formula & space group & method & remark & highest Γ-point phonon frequency [cm-1] \\
\hline
MgZr2Zn & P4mm & PBEsol & without LO-TO splitting & 236 \\